{"compound": "ZB gallium arsenide", "system": "hydrogen interstitial, charge 0, spin 1/2, about C3v symmetry, nucleus: As with 4 Ga at 2.43 to 2.45 Å, 4.58 Å from the atom with the most spin, mean of 3 alike", "method": "DD-PBE0 on HSE06 geometries", "remark": "this charge is never the stable one; the isotropic part lacks core polarization", "isotropic ⁷⁵As hyperfine coupling a [MHz]": 43.0, "axial ⁷⁵As hyperfine coupling b (A∥ = a + 2b) [MHz]": 7.54}